DFT results

Within HISS, B1 TiC (-1% strain applied along the [111] axis) (remark: without LO-TO splitting) is found to have a top zone-centre optical mode of 537 1/cm.
Within PET-OMAD-S (machine-learned potential), ZnLiKTe₂ (space group I4̄m2) (remark: without LO-TO splitting) is found to have a top zone-centre optical mode of 341 1/cm.
Ga2Al2BAs5 (space group R3m) was studied in PET-OMat-S (machine-learned potential) (remark: without LO-TO splitting), where its top zone-centre optical mode equals 617 1/cm.
Within PBEsol, Zn₃CdS₄ (space group R3m) (external pressure of 6 GPa) (remark: without LO-TO splitting) is found to have a top zone-centre optical mode of 377 1/cm.
Within PET-MAD-S 1.6 (machine-learned potential), Zr4SeS (space group P-6m2) (remark: without LO-TO splitting) is found to have a top zone-centre optical mode of 297 1/cm.
Within HISS, Zr₂GeC (space group R3m) (remark: without LO-TO splitting) is found to have a top zone-centre optical mode of 595 1/cm.
MoTaNb₂ (space group Cmm2) was studied in PBEsol (remark: without LO-TO splitting), where its top zone-centre optical mode equals 213 1/cm.
When unstrained Sn (β-Sn, I41/amd) is measured, the highest zone-centre phonon is 132.5 cm⁻¹ (Γ5 mode, neutron scattering). Within r2SCAN, β-Sn (space group I41/amd) (-1.2% uniaxial strain along [100]) (remark: without LO-TO splitting) is found to have a top zone-centre optical mode of 126 1/cm.